Computed values

AuHf6Mo11O48 (gold hafnium molybdenum oxide) (P1, No. 1); DFT-HSE06; calculated smallest direct gap 2.23 eV
V2Rh5Ge (vanadium rhodium germanide) (P4/mmm, No. 123), (112) surface plane; DFT-r2SCAN; surface energy γ 2.0 J m-2